formula	space group	system	theory	remark	result
interstitial Sn in Si-rich a-SiN:H (13 at.% H)	-	lowest-energy site per supercell, averaged over supercells	HSE06 on r²SCAN geometries	not checked against measurements; the glass is a bond-switching model	transition level above valence band (+2/0) 0.96 eV
Os_Pd in a penta-PdSe$_{2}$ single layer without substrate	-	-	dielectric-dependent range-separated hybrid r²SCAN	such values missed their lab check	transition level above valence band (+1/0) 0.29 eV; transition level below conduction band (+1/0) 2.51 eV; transition level relative to the vacuum level (+1/0) -6.01 eV; transition level above valence band (0/-1) 1.96 eV; transition level below conduction band (0/-1) 0.85 eV; transition level relative to the vacuum level (0/-1) -4.34 eV
B4 ZnO	-	Li-on-Zn substitution neighboring an Ag-on-Zn substitution, lowest-energy configuration for each charge state	DD-r²SCAN	not checked against measurements	transition level above valence band (0/-1) 1.08 eV; pressure coefficient of the transition level's height above the valence band (0/-1) -9 meV/GPa; pressure coefficient of the transition level's depth below the conduction band (0/-1) 25 meV/GPa
zincblende GaP	-	P monovacancy neighboring a Cd-on-Ga substitution, lowest-energy configuration for each charge state	DFT (r2SCAN)	not checked against measurements	transition level above valence band (0/-1) 1.22 eV; pressure coefficient of the transition level's height above the valence band (0/-1) -14 meV/GPa; pressure coefficient of the transition level's depth below the conduction band (0/-1) -5 meV/GPa
Bi on B's site beside a vacancy of N in free-standing monolayer h-BN	-	-	hybrid DFT (HSE06)	such values missed their lab check	transition level above valence band (+1/0) 1.76 eV; transition level relative to the vacuum level (+1/0) -4.81 eV; transition level above valence band (0/-1) 3.79 eV; transition level relative to the vacuum level (0/-1) -2.78 eV
B-Nb$_{2}$O$_{5}$	-	Ni in an interstitial position	hybrid DFT (HSE06)	a lower state may be missing; less sure for a partly filled d or f shell; a charge may not be stable; the host's gap is unsure; this method missed its lab check	transition level above valence band (+1/0) 4.05 eV; transition level below conduction band (+1/0) 0.03 eV
zincblende CdTe	F-43m	Sb-on-Cd substitution	r²SCAN+rVV10 with HSE06 band edges + a polaron self-interaction correction	spin-orbit coupling matters here, and is left out	transition level above valence band (+1/0) 1.19 eV; transition level below conduction band (+1/0) 0.38 eV
fluorite CaF$_{2}$	-	Rh-on-Ca substitution	DD-RSH-CAM	less sure for a partly filled d or f shell; the host's gap may be too wide	transition level above valence band (+2/+1) 4.16 eV; transition level below conduction band (+2/+1) 9.18 eV; transition level above valence band (+1/0) 5.46 eV; transition level below conduction band (+1/0) 7.88 eV; transition level above valence band (0/-1) 9.16 eV; transition level below conduction band (0/-1) 4.18 eV
C	Fd-3m	substitutional S dopant, total magnetization (μB): 1 for q = +1, 0 for q = 0	HISS	this method missed its lab check	transition level above valence band (+1/0) 4.30 eV; transition level below conduction band (+1/0) 1.72 eV
wurtzite AlN	P6$_{3}$mc	O in an interstitial position, total magnetization (μB): 1 for q = +1, 0 for q = 0	DD-r²SCAN	the same atoms are lower as another defect	transition level above valence band (+1/0) 1.61 eV; transition level below conduction band (+1/0) 5.04 eV
rutile SnO2	P42/mnm	Au on Sn's site, net spin 1 μB at charge 0 and 2 μB at charge -1	DFT (r2SCAN)	the spin is unsure; one charge would lose its carrier to a band; this method missed its lab check	transition level above valence band (0/-1) 1.83 eV; transition level below conduction band (0/-1) -0.05 eV
adjacent Nb_W–P_Se complex in free-standing monolayer 2H-WSe$_{2}$	-	-	r²SCAN+rVV10	such values missed their lab check	transition level above valence band (-1/-2) 1.50 eV; transition level below conduction band (-1/-2) 0.20 eV; transition level relative to the vacuum level (-1/-2) -3.85 eV